First-principles data

| formula | symmetry | system | functional | DOS near EF (about ±0.4 eV) [states/eV per atom] |
|---|---|---|---|---|
| LaAg3Al2 | P6/mmm, #191 | In replacing Al, 1 in 12 | r²SCAN | 0.536 |
| Mg3La2Zn3 | R3m, #160 | Ga replacing Zn (site 1 of 3), 1 in 12 | BEEF-vdW | 0.475 |